Formula, Case, Method, Remark, Result
"In-Ga-Zn oxide (amorphous, 1:4:1 metal atomic ratio)", "Zn atom (bonded to 4 O; to 5 O without the defect; 3.63 Å from the defect) at an O vacancy holding two H (charge +2; as one H on metal and a hydroxyl; the missing O was bonded to 3 Ga; nearest metals Ga at 1.5 Å, Zn at 2.9 Å, Ga at 3.0 Å, Ga at 3.0 Å and Ga at 3.0 Å)", LAK on r2SCAN geometries, such values missed their lab check; a learned potential made the glass; includes a lasting rearrangement of the glass, zinc-67 quadrupolar coupling C_Q -19.9 MHz
amorphous ternary oxide containing indium and zinc in a mole ratio of 1 to 2, "Zn atom (neighbours O at 1.98, 2.01 and 2.02 Å; H at 1.63 Å; nearest metal Zn at 2.68 Å; 1.63 Å from the defect) at an O vacancy holding one H (charge +1; as H on metal; the missing O was bonded to 3 Zn; nearest metals Zn at 1.7 Å, Zn at 1.8 Å, Zn at 2.7 Å, Zn at 2.9 Å and Zn at 3.2 Å)", r²SCAN, such values missed their lab check; a learned potential made the glass, zinc-67 quadrupolar coupling C_Q 26.7 MHz; EFG asymmetry parameter η 0.31
"In-Ga-Zn oxide (amorphous, 1:3:6 metal atomic ratio)", "Zn atom (bonded to 4 O; to 5 O without the defect; 2.76 Å from the defect) at interstitial H (charge -1; as a hydroxyl; nearest metals Zn at 2.6 Å, Zn at 2.6 Å, Zn at 2.6 Å, Ga at 2.6 Å and Zn at 2.8 Å)", r²SCAN, "such values missed their lab check; a learned potential made the glass; it may ionize in a larger cell; metals trap two of the electrons, and in HSE06 such forms are almost never as stable as charge +1; includes a lasting rearrangement of the glass; the sign means little, as η is near 1", zinc-67 quadrupolar coupling C_Q 20.7 MHz; EFG asymmetry parameter η 0.97
amorphous Ga-Zn oxide (Ga:Zn = 1:2), "Zn atom (bonded to 4 O; 3.76 Å from the defect) at an O vacancy (charge 0; the missing O was bonded to 1 Ga and 2 Zn; nearest metals Ga at 1.5 Å, Zn at 1.5 Å, Zn at 1.9 Å, Ga at 3.0 Å and Zn at 3.3 Å)", r²SCAN, such values missed their lab check; a learned potential made the glass, zinc-67 quadrupolar coupling C_Q 14.1 MHz; EFG asymmetry parameter η 0.61
amorphous In-Ga-Zn oxide (In:Ga:Zn = 1:1:4), "Zn atom (bonded to 4 O; 3.35 Å from the defect) at an O vacancy with one H 2.1 Å away (charge -1; as H on metal; the missing O was bonded to 1 Ga and 2 Zn; the metals nearest to the vacant site are Ga at 1.5 Å, Zn at 1.6 Å, Zn at 1.9 Å, Ga at 3.3 Å and Zn at 3.4 Å)", HSE06 on r2SCAN geometries, "such values missed their lab check; a learned potential made the glass; it may ionize in a larger cell; metals trap two of the electrons, and in HSE06 such forms are almost never as stable as charge +1", zinc-67 quadrupolar coupling C_Q -16.5 MHz
amorphous InGaZnO4 with a low mass density of 5.24 g cm⁻³, "Zn atom (bonded to 4 O; 3.34 Å from the defect) at an O vacancy (charge +2; the missing O was bonded to 1 In, 1 Ga and 1 Zn; nearest metals Ga at 2.4 Å, In at 2.5 Å, Zn at 2.6 Å, Ga at 2.8 Å and Zn at 3.3 Å)", r²SCAN, such values missed their lab check; a learned potential made the glass, zinc-67 quadrupolar coupling C_Q -7.3 MHz; EFG asymmetry parameter η 0.35
"In-Ga-Zn oxide (amorphous, 2:1:3 metal atomic ratio)", "Zn atom (bonded to 4 O; 3.72 Å from the defect) at interstitial H (charge -1; as a hydroxyl; nearest metals Zn at 2.1 Å, Zn at 2.3 Å, Zn at 2.4 Å, In at 2.5 Å and In at 2.7 Å)", HSE06 on r2SCAN geometries, "such values missed their lab check; a learned potential made the glass; the structure isn't a minimum in HSE06; metals trap two of the electrons, and in HSE06 such forms are almost never as stable as charge +1; includes a lasting rearrangement of the glass", zinc-67 quadrupolar coupling C_Q 16.2 MHz
amorphous ternary oxide containing indium and zinc in a mole ratio of 2 to 1, "Zn atom (bonded to 5 O at 2.00 to 2.24 Å), quenched sample no. 4, free of defects", r2SCAN with semicore states, such values missed their lab check; a learned potential made the glass, zinc-67 quadrupolar coupling C_Q 18.6 MHz